Simulation summary

TiO2 (amorphous), reaction Ti-O + HBr → Ti-Br + H-O of one molecule with one Ti-O bond, at a typical Ti–O–Ti linkage of 165°, breaking bond 1.74 Å, target Ti bonded to 6 O, leaving O to 2 Ti | r²SCAN+rVV10 (remark: a learned potential made the glass; other bonds change too; the molecule splits at another bond first; the attacked bond doesn't fully break) | zero-point correction to the reaction energy (from the free gas and the empty glass) 0.19 eV
amorphous In-Ga-Zn oxide (In:Ga:Zn = 4:2:3), O atom (neighbours Ga at 1.91 Å (which has 4 O), Zn at 2.00 Å (3 O), In at 2.13 Å (5 O); 2.35 Å from the defect) at an O vacancy with one H 3.7 Å away (charge -1; as H on metal; the missing O was bonded to 1 In, 1 Ga and 2 Zn; the metals nearest to the vacant site are Zn at 1.6 Å, In at 2.0 Å, In at 2.2 Å, Zn at 2.3 Å and Ga at 3.0 Å) | HSE06 ΔSCF on r²SCAN geometries (remark: not checked against measurements; a learned potential made the glass; it may ionize in a larger cell; metals trap two of the electrons, and in HSE06 such forms are almost never as stable as charge +1; without the cell's charged background, about 0.2 eV higher per unit of positive charge) | core-level O 1s binding-energy shift (relative to its element's mean in the defect-free film) -0.38 eV
shorted SrRuO3(001)/PbTiO3(001)/SrRuO3(001) MFM stack (tetragonal P4mm ferroelectric, RuO2 electrode termination), 17 cation monolayers, PbO terminal planes, cubic perovskite SrRuO3 electrodes strained in-plane to the film, atomically sharp single-domain model, top-interface terminal cations all replaced by Ca, polarization directed toward the top interface, plane numbering from the opposite (bottom) interface | r²SCAN+rVV10 (remark: not checked against measurements) | mean cation Bader charge in cation plane 13 1.44 e | mean cation Bader charge in cation plane 14 2.31 e | mean cation Bader charge in cation plane 15 1.43 e | mean cation Bader charge in cation plane 16 2.29 e | mean cation Bader charge in cation plane 17 1.62 e
amorphous In-Ga-Zn oxide (In:Ga:Zn = 2:1:2), O atom (bonded to 3 In; 3.72 Å from the defect) at an O vacancy (charge +2; the missing O was bonded to 2 In and 1 Zn; nearest metals In at 1.7 Å, In at 2.4 Å, Zn at 2.8 Å, Ga at 3.1 Å and Zn at 3.5 Å) | r2SCAN (remark: not checked against measurements; a learned potential made the glass; without the cell's charged background, about 0.2 eV higher per unit of positive charge; with the core hole its sign may differ) | initial-state O 1s binding-energy shift (relative to its element's mean in the defect-free film) -0.10 eV | initial-state O 1s binding-energy shift (relative to the same atom without the defect) 0.27 eV
amorphous In-Zn mixed oxide with a molar In-to-Zn ratio of 2:1, In atom (bonded to 5 O; 3.58 Å from the defect) at an O vacancy with one H 3.1 Å away (charge -1; as H on metal; the missing O was bonded to 3 In; the metals nearest to the vacant site are In at 1.5 Å, In at 2.1 Å, In at 2.4 Å, Zn at 2.4 Å and In at 3.6 Å) | HSE06 on r²SCAN geometries (remark: such values missed their lab check, which had only other elements; a learned potential made the glass; it may ionize in a larger cell; metals trap two of the electrons, and in HSE06 such forms are almost never as stable as charge +1; includes a lasting rearrangement of the glass) | quadrupole coupling C_Q of ¹¹⁵In 336 MHz
Ta(CH3)3Cl2 + CH3C(O)OH → Ta(CH3C(O)O)(CH3)3Cl + HCl (protonolysis, gas phase) | ωB97M-V//ωB97X-D3(BJ) (remark: this method missed its lab check on activation energies; the saddle lies below the separated products) | activation enthalpy at 298 K (from separated reactants, singlet path) -8.7 kJ/mol
amorphous InGaZnO4 of low density (4.75 g/cm³), O atom (neighbours Ga at 1.82 Å (which has 4 O), Ga at 1.85 Å (4 O), In at 2.15 Å (5 O); 3.75 Å from the defect) at an O vacancy (charge +2; the missing O was bonded to 1 In, 1 Ga and 2 Zn; nearest metals Zn at 1.9 Å, Ga at 2.2 Å, In at 2.6 Å, Zn at 2.7 Å and Zn at 3.0 Å) | LAK ΔSCF on r²SCAN geometries (remark: not checked against measurements; a learned potential made the glass; includes a lasting rearrangement of the glass; without the cell's charged background, about 0.2 eV higher per unit of positive charge) | core-level O 1s binding-energy shift (relative to its element's mean in the defect-free film) 0.25 eV
β-Si3N4(0001) (OH: 6.0 nm⁻², NH: 6.0 nm⁻²), etch step (*N)Si(OH)3 + H2O(g) → *NH + Si(OH)4(g) (H2O breaking the last Si-N back bond, with a neighbouring group of the surface as the proton's relay; once the site has reacted with 2 H2O), 1.50 nm² slab model | HSE06-D3(BJ)//r²SCAN+rVV10 (remark: not checked against measurements; a better way to the gas may need less; the reference surface relaxed to a lower form; the surface is metastable, as it has a lower form) | desorption energy of the gaseous product 1.05 eV
sinoite (disilicon dinitride oxide), defect pair of carbon at the nitrogen position and a nitrogen-on-oxygen antisite, charge +1, spin 1/2, about C1 symmetry, nucleus: C with 1 N at 1.48 Å and 3 Si at 1.83 to 2.02 Å, part of the defect, 1.48 Å from the atom with the most spin | PBEsol on HSE06 geometries | isotropic ¹³C hyperfine coupling a 6.53 MHz | axial ¹³C hyperfine coupling b (A∥ = a + 2b) 25.4 MHz | net spin on the atom (in its Voronoi cell) 0.261 electrons
aluminum nitride, defect pair of magnesium at the aluminum position and yttrium at the aluminum position, charge 0, spin 1/2, about Cs symmetry, nucleus: Y with 5 N at 2.14 to 2.81 Å, part of the defect, 2.17 Å from the atom with the most spin | HSE06 (remark: the isotropic part lacks core polarization) | isotropic ⁸⁹Y hyperfine coupling a -23.5 MHz | axial ⁸⁹Y hyperfine coupling b (A∥ = a + 2b) -13.2 MHz
2H-molybdenum diselenide, cadmium at the molybdenum position | HSE06 | highest stable charge 0.00 e
AlAs (F-43m) with Si on 3.12% of the As sites (6.8×10²⁰ cm⁻³), periodic array of neutral dopants, at the undoped r2SCAN lattice, no spin-orbit coupling | r2SCAN (remark: not checked against measurements) | shift on doping of the lowest level into which the conduction band edge splits 0.023 eV | spectral weight of the lowest level into which the conduction band edge splits 67 % | shift on doping of the second-lowest level into which the conduction band edge splits 0.066 eV | spectral weight of the second-lowest level into which the conduction band edge splits 33 %